a regular Si-Si bond with added NH near the interface of Si4O5N2 on Si(001), 1.0 Å into the Si from interface 1 by HISS (remark: one site in one model; a lower structure may be missing; not checked against measurements) -> energy released on binding a free NH radical (positive if bound), charge 0 throughout 5.38 eV, binding energy (positive if bound) relative to a free NH radical (Fermi level at the VBM of Si) 5.38 eV, binding energy (positive if bound) relative to a free NH radical (Fermi level at mid-gap of Si) 5.38 eV, binding energy (positive if bound) relative to a free NH radical (Fermi level at the CBM of Si) 5.38 eV
8-formula-unit anatase TiO₂ cell containing 4 Ga_Ti and 2 oxygen vacancies (V_O), relaxed to zero stress, lowest-energy configuration sampled, SG P1, axes as in ideal anatase, a ≤ b by LDA (remark: the same calculation in PBEsol on the r2SCAN+rVV10 structure missed its lab check; the anatase cell is probably only metastable; the anatase cell is partly reconstructed) -> ε_∞ along a 4.70, high-frequency relative permittivity ε_∞ in the b direction 4.89, cc component of the high-frequency dielectric tensor ε_∞ 5.24
hydroxylated (101) surface of α-cristobalite SiO₂, 4.9 OH nm⁻², all single silanols, reaction O-H* + Mo(NMe2)4 → O-Mo(NMe2)3* + HNMe2 (first ligand exchange), 1.63 nm² supercell by rev-vdW-DF2//r2SCAN+rVV10 (remark: not checked against measurements) -> binding energy before reaction (negative if bound) -0.85 eV, E(separated products, best site found) − E(separated reactants) -0.96 eV
Ru(0001)/w-Al₀.₆₇Sc₀.₃₃N(0001)/Ru(0001) junction in short circuit, hcp ruthenium contacts strained to fit a film 8 cation layers thick, ordered alloy with the less common cation in zigzag chains, sharp interfaces, single polarization domain by r2SCAN+rVV10 (remark: not checked against measurements) -> zero-field OOP polarization of the mid-film geometry (layered-hexagonal ref.) 108.4 μC/cm², electric flux density at the center of the film 109.3 μC/cm², out-of-plane strain at the film center relative to bulk with the same in-plane lattice parameters 0.4 %, average out-of-plane polar off-centering of cations relative to anions in the bulk 0.50 angstrom
the reactant complex of the gas-phase reaction Si(CH3)3(OCH3) + SiF(OH)(OSiH3)2 → Si(CH3)3(OSiF(OSiH3)2) + CH3OH, singlet; second reactant: a molecular model of a silanol beside a fluoride; surface modeled: silica by ωB97X-D3(BJ) -> molar entropy at 298 K and 1 bar referenced to the isolated reactants -186.5 J/(mol K), total Hirshfeld charge of the reactant 1 fragment 0.12 e
gaseous SiHBr2, name: dibromosilyl radical by CCSD(T)//ωB97X-D3(BJ) -> IP_ad 7.61 eV
monoclinic (P21/c) ZrO2 with Al on 6.25% of the cation sites and Ta on 6.25% of the cation sites, clamped to the polar phase's (001) plane at -2% biaxial strain, in its own lowest orientation, one quasi-random Zr28Al2Ta2O64 cell by PBEsol (remark: not checked against measurements) -> tr(ε^S)/3 (static, relative) 20.1, strain-clamped static relative permittivity normal to the film, longest cell axis out of plane and unique twofold axis in plane 16.9, direction-averaged optical permittivity 5.31, smallest principal value of ε_r^S (static) 16.7, intermediate principal component of the static permittivity tensor (clamped) 21.6, highest principal static relative permittivity at constant strain 22.1
wurtzite ZnO (space group P6₃mc, #186), complex formed by N on the O site and N on the O site, spin-1/2 center with charge +1 and roughly C1 symmetry by DD-PBE0 on HSE06 geometries (remark: this charge is never the stable one) -> total net spin on nitrogen atoms 0.79 electrons, total net spin on oxygen atoms 0.07 electrons, total net spin on zinc atoms 0.14 electrons
Ge(100)-(2×1):H with one H per dimer atom, reaction GeH4 → GeH3* + H*, cell footprint 1.28 nm², gas pressure set to 10 Pa by transition-state theory on HSE06-D3(BJ)//r2SCAN+rVV10 (remark: r2SCAN+rVV10 missed its lab check on sticking probabilities; with estimated vibrations) -> log10[k(250 °C)/s⁻¹] for the adsorbed precursor state reacting -6.0
cyclo[CH₂CH₂CH₂CHCH]* → cyclo[CH₂CH₂CHCHCH]* + H* on Mo(111) by optB88-vdW//rev-vdW-DF2 (remark: the same calculation in rev-vdW-DF2 missed its lab check) -> E_a from the adsorbed reactant 0.34 eV, apparent activation energy relative to the gas-phase reactant -1.30 eV
breakdown of Ti(HBr)NBr₂ already adsorbed on N/Ti-terminated TiN(100) into TiNBr₂* and HBr* by rev-vdW-DF2 (remark: freeing the products takes more than this barrier; a reactant or product has no intact minimum) -> r(Ti···Br) of the scissile bond in the transition structure 3.79 angstrom, magnitude of the imaginary vibrational wavenumber at the saddle point, slab kept rigid 25 1/cm, transition-state net Bader charge of the adsorbate -0.79 e, ZPE correction to E_a,fwd 0.01 eV
splitting of SiHN(CH₃)₂* into N(CH₃)₂* and SiH* on the tetragonal WSi₂(112) surface with silicon as the outermost layer by harmonic transition-state theory on RPBE//rev-vdW-DF2 -> 300 °C reverse rate constant per site at unit coverages, log10(k/s⁻¹) 9.7
uncovered (111) face of iridium, C atom (in C14H17Ru; bonded to 2 H and 2 C; one of 2 alike) of the adsorbed product of the step Ru(EtCp)2 → C14H17Ru* + H* (Ru(EtCp)2 dissociates at a C-H bond of an ethyl's CH3), at a coverage of 0.98/nm² by PBEsol ΔSCF on r2SCAN+rVV10 geometries (remark: its lab check passed, but had no case like this; the product may have lower forms) -> C 1s binding energy (referenced to the Fermi level, calibrated to one measured line) 284.40 eV
wurtzite AlN (space group P63mc), Ge on N's site, net spin 3 μB at charge +2 and 2 μB at charge +1 by HISS + one-dimensional multiphonon theory with HSE06 coupling (remark: such values missed their lab check badly, and real capture can be far faster) -> hole capture cross section by direct multiphonon emission at room temperature for the defect in charge state +1 1.7e-24 cm²
a-HfO₂ with a surface OH coverage of 6.7 per nm², reaction O-H* + Hf(MeCp)2Me2 → O-Hf(MeCp)2Me* + CH4 (Hf(MeCp)2Me2 = dimethylbis(methylcyclopentadienyl)hafnium) at a full inhibitor layer of (dimethylamino)trimethylsilane (bound by SiMe3(NMe2) + H* → SiC3H9* + C2H7N; 2.5 per nm²), cell footprint 1.19 nm², gas pressure set to 10 Pa by transition-state theory on r2SCAN+rVV10 (remark: not checked against measurements; a surface atom is drawn up, over an unknown barrier; an unconfirmed saddle; one patch of a glass that a learned potential made; with estimated vibrations) -> Arrhenius activation energy referenced to the adsorbed state at 250 °C 2.36 eV, base-10 logarithm of the Arrhenius A factor for reaction from the adsorbed precursor state in s⁻¹ at 250 °C 11.3, log10[k(250 °C)/s⁻¹] for the adsorbed precursor state reacting -11.4, log10(k_rev/s⁻¹) at 250 °C -15.4, decadic logarithm of the reaction probability per incident molecule at 250 °C -23.7
the reaction HI* + O* → OH* + I* on W(110) by rev-vdW-DF2 (remark: this method missed its lab check) -> activation barrier from reactants adsorbed at infinite separation 0.18 eV
adsorbate-free CoSi₂(111) cut to expose an intact Si-Co-Si sandwich layer, F atom (in C2F3O; bonded to C; one of 3 alike) of reacted CF3COOH (split into OH (on Co and Si) and C2F3O (on Co and Si)), at a coverage of 0.91/nm² by r2SCAN ΔSCF on r2SCAN+rVV10 geometries (remark: its lab check passed, but had no case like this; other products may be lower) -> F 1s binding energy (referenced to the Fermi level, calibrated to one measured line) 687.14 eV
CoAl(110) slab with one Ga atom substituted at the Al site 2.1 Å below its Al/Co-terminated surface by rev-vdW-DF2 (remark: run without spin, though it may be magnetic) -> height of Ga relative to the top atomic plane of the clean surface -2.13 angstrom, Ga displacement from the ideal lattice site 0.01 angstrom, nearest Ga–Co separation 2.38 angstrom, nearest Ga–Al separation 2.84 angstrom, partial charge on Ga from Bader analysis 0.19 e, greatest distance moved by a host atom 0.03 angstrom
uncovered (0001) face of ruthenium, Ru atom (in O2Ru; bonded to 2 O, and to 2 Ru of the surface) of reacted RuO4 (split into O2Ru (on Ru) and 2 × O (on Ru)), at a coverage of 0.99/nm² by r2SCAN+rVV10 (remark: other products may be lower) -> shortest Ru–O bond 1.67 angstrom, largest bonded Ru–O distance 1.80 angstrom, Ru–Ru(surface) bond distance 2.50 angstrom, z coordinate relative to the highest non-hydrogen atom of the slab without adsorbate 2.2 angstrom
dysprosium-doped tetragonal ZrO₂ (space group P42/nmc) with Dy on 18.8% of its cation sites and compensating vacancies on 4.69% of its O sites, fully relaxed Zr₂₆Dy₆O₆₁ supercell, one special quasi-random structure by HSE06 (remark: the same calculation in r2SCAN+rVV10 missed its lab check; the tetragonal cell is distorted, and is tetragonal only on average; nearer to cubic than to tetragonal) -> tr(ε^S)/3 (static, relative) 32.0, smallest principal value of ε_r^S (static) 28.8, intermediate principal component of the static permittivity tensor (clamped) 33.0, highest principal static relative permittivity at constant strain 34.1
Si₀.₅Ge₀.₅(100)-(2×1), with one H on each dimer atom, after replacing 0.8 H per nm² by Cl, reaction H(surface) + HCl(g) → Cl(surface) + H2(g), 1.23 nm² supercell by r2SCAN+rVV10 (remark: this method missed its lab check on metals; one random arrangement of the alloy) -> mean differential reaction energy over the range from zero to this coverage -0.87 eV
zinc-blende InP (space group F-43m), interstitial P, in its lowest form at each charge by HSE06 -> change in defect formation energy at -1.5% volumetric strain under hydrostatic deformation, charge state 0 152 meV, change in defect formation energy at +1.5% volumetric strain under hydrostatic deformation, charge state 0 -148 meV, formation enthalpy change of the defect in charge state 0 with uniaxial loading along [110] to -1% strain, preferred orientation -5 meV, formation enthalpy change of the defect in charge state 0 with uniaxial loading along [110] to +1% strain, preferred orientation -86 meV
dissociation of adsorbed Ta(CH₂) into adsorbed Ta and adsorbed CH₂ on the Si-terminated TaSi₂(101̄2) surface by rev-vdW-DF2 (remark: this method missed its lab check; the barrier may be too low, as DFT didn't follow the whole path) -> E_a from the adsorbed reactant 1.04 eV
reaction Rh(acac)(cod)* → Rh(acac)* + cod* on Rh(111) precovered with 10.2 Si per nm², 1.57 nm² cell, acac: acetylacetonate, cod: 1,5-cyclooctadiene by RPBE//rev-vdW-DF2 (remark: the barrier may be far too high, as the path may not begin at the reactant's lowest pose; the surface itself rearranges; only an estimate, as no saddle converged) -> apparent activation energy relative to the gas-phase reactant 0.42 eV